Computed values

Crystal; System; Functional; Maximum displacement magnitude among slab atoms when the SiH2 has just cleared the surface [Å]
silicon (100) (clean p(2×2) asymmetric-dimer starting surface, HBr uptake 5.1 nm⁻²); recoil ejection of SiH2 from the surface, kick along the outward normal to the group SiH2 as a whole, which has 2 Si-Si bonds to the surface and whose Si lies 2.05 Å below the highest atom, 1.18 nm² cell at 0 K, one trajectory after a recoil of 6.18 eV; r²SCAN molecular dynamics; 0.58